Simulation summary

According to DD-PBE0 on HSE06 geometries, phosphorus replacing silicon paired with an interstitial hydrogen atom in 4H-silicon carbide [P63mc, no. 186] (4H polytype, charge +1, spin 1/2, on the hexagonal site of Si, about C3v symmetry, nucleus: C with 4 Si at 1.86 to 1.89 Å, 4.36 Å from the atom with the most spin, mean of 3 alike) (remark: this charge is never the stable one) has an isotropic HFCC for ¹³C of 16.3 MHz, an anisotropic ¹³C HFC A_aniso (A∥ = A_iso + 2A_aniso) of 2.20 MHz and a site spin magnetisation (Voronoi-cell integration) of 0.021 electrons.
At the r²SCAN on HSE06 geometries level, chlorine on a lattice site in cubic diamond (carbon) (charge +1, spin 1, about C2v symmetry, nucleus: C with 3 C at 1.48 Å and 1 Cl at 2.03 Å, with the most spin, mean of 2 alike) (remark: in a test radical the isotropic part was over 25% off the all-electron value) shows an isotropic HFCC for ¹³C of 87.1 MHz and an anisotropic ¹³C HFC A_aniso (A∥ = A_iso + 2A_aniso) of 39.9 MHz.